{"compound": "Fr2SnI4", "space_group": "No. 139", "system": "(1 0 0) slab, 6.1 Å thick", "method": "r²SCAN", "valence band maximum below the vacuum level [eV]": 4.8}
{"compound": "NbSe2I2", "space_group": "No. 12", "system": "ultrathin sheet, 1 layer thick", "method": "HSE12", "valence band maximum below the vacuum level [eV]": 6.0}
{"compound": "InZnVF6", "space_group": "No. 149", "system": "(11-20) slab, 10.7 Å thick", "method": "HISS", "valence band maximum below the vacuum level [eV]": 7.4}
{"compound": "MgPbSnSe3", "space_group": "No. 156", "system": "(11-20) slab, 4.1 Å thick", "method": "PBEsol", "valence band maximum below the vacuum level [eV]": 5.1}
{"compound": "hexagonal Gd2O3", "space_group": "P-3m1", "system": "(0001) surface, 5.8 Å film", "method": "r²SCAN", "valence band maximum below the vacuum level [eV]": 6.1}
{"compound": "CsLiPbSe2", "space_group": "No. 12", "system": "(0 1 0) slab, 9.0 Å thick", "method": "PBEsol", "valence band maximum below the vacuum level [eV]": 3.6}
{"compound": "NpSeO5", "system": "ultrathin sheet", "method": "LDA+U", "valence band maximum below the vacuum level [eV]": 7.4}
{"compound": "Cd2SnBr6", "space_group": "No. 12", "system": "ultrathin sheet, 1 layer thick", "method": "optB86b-vdW", "valence band maximum below the vacuum level [eV]": 6.5}
{"compound": "NbAsO5", "space_group": "No. 85", "system": "(1 0 0) slab, 9.9 Å thick", "method": "r²SCAN+D3(BJ)-ATM+SOC", "valence band maximum below the vacuum level [eV]": 7.9}
{"compound": "HfSe", "space_group": "I41md", "system": "(100) surface, 10.6 Å film", "method": "HSE06", "valence band maximum below the vacuum level [eV]": 4.2}
{"compound": "PbO", "space_group": "P212121", "system": "(100) surface, 7.9 Å film", "method": "HISS", "valence band maximum below the vacuum level [eV]": 5.5}
{"compound": "CuBiO3", "system": "(001) film, about 13 Å thick (on the ordered crystal's own axes), with P for the outermost Bi", "method": "HSE06", "valence band maximum below the vacuum level [eV]": 7.5}
{"compound": "Ga2SSeTe", "space_group": "No. 8", "system": "(0 1 0) slab, 7.8 Å thick", "method": "MS1", "valence band maximum below the vacuum level [eV]": 5.9}
{"compound": "YSc2InN4", "space_group": "No. 74", "system": "(1 1 0) slab, 11.5 Å thick", "method": "r²SCAN", "valence band maximum below the vacuum level [eV]": 3.9}
{"compound": "RbSiH3", "space_group": "P21/m", "system": "(010) surface, 13.4 Å film", "method": "TASK", "valence band maximum below the vacuum level [eV]": 3.9}
{"compound": "PtTeCl2", "space_group": "No. 2", "system": "ultrathin sheet, N = 4 layers", "method": "N12-SX", "valence band maximum below the vacuum level [eV]": 7.3}